Calculated properties

Co3Ir3Nb2 [Fmmm] was studied in DFT (LDA) (remark: doubtful: it includes the strain energy of another functional's geometry), where its energy of formation equals -0.42 eV/atom.
Within DFT (r2SCAN), TiZn6Zr5 [Cmmm] is found to have an energy of formation of -0.30 eV/atom.
AgW6 [R-3] was studied in r2SCAN+SOC (remark: doubtful: it includes the strain energy of another functional's geometry), where its energy of formation equals 0.30 eV/atom.
Cu2LiS3SeTa [Cm] was studied in WC, where its energy of formation equals -0.75 eV/atom.
Within r2SCAN-L, La3Mg4 [I4/mmm] (remark: doubtful: it includes the strain energy of another functional's geometry) is found to have an energy of formation of -0.05 eV/atom.
CuInSe3Sr [Cmcm] was studied in DFT-PBEsol, where its energy of formation equals -0.89 eV/atom.
Within SevenNet-l3i5+D3(BJ) (machine-learned potential), O4PtSn [C2/m] is found to have an energy of formation of -0.99 eV/atom.
ordered BeMg2Te1.5SeS0.5 [Cm] was studied in hybrid DFT (HSE06), where its energy of formation equals -0.98 eV/atom.